We ran PET-OMAD-S (machine-learned potential) on ordered PbS0.4Se0.4Te0.2 [Amm2, No. 38] and found that its volume is 29 Å3/atom.

When LiCaP [P-62m] is calculated with DFT (PBEsol), the volume is 19 Å3/atom.

We ran DFT (PBE) on InAlP2 [P-4m2] (+1% uniaxial strain along [110], other dimensions held) (remark: without LO-TO splitting) and found that its ω_max(Γ) is 395 cm-1.

We ran DFT (PBE) on AlB2-type yttrium diboride (+1% biaxial strain in the (0001) plane) and found that its out-of-plane strain ε⊥ for the (0001) orientation is -0.426 %.

We ran DFT (PBE) on LaB2 [P6/mmm] (-1.5% biaxial strain in the (11-20) plane) and found that its lowest zone-centre optic mode frequency (negative when imaginary) is 290.2 cm-1.

We ran DFT (r2SCAN) on ordered Hf0.25Ti0.75Si [Pmn2_1, No. 31] (Pmn21 order with 20% unlike pairs) and found that its density of states N(E) averaged over approximately EF ± 0.4 eV is 0.347 states/eV per atom and its energy measured from that of the P21/m ordering with an unlike-pair fraction of 30% is -6.381 meV per atom.

We ran PET-OMAD-S+D3(BJ) (machine-learned potential) on tetradymite-type Sb2SeTe2 [R-3m] (+0.8% biaxial strain in the (0001) plane) and found that its lowest zone-centre optic mode frequency (negative when imaginary) is 55.24 cm-1.

When rock-salt sodium bromide [Fm-3m, No. 225] (+2.4% biaxial strain in the (001) plane, other dimensions held) is calculated with GW (G0W0 from LDA), the calculated smallest direct gap is 6.357 eV. In experiments on unstrained NaBr (NaCl structure, Fm-3m), the band gap is 7.5 eV.